Simulation summary

Zr3IrAu2Zn3 [P-62m] was studied in MACE-MPA-0 (machine-learned potential), where its lowest optical phonon frequency at Γ (imaginary shown as negative) equals 64.17 cm⁻¹.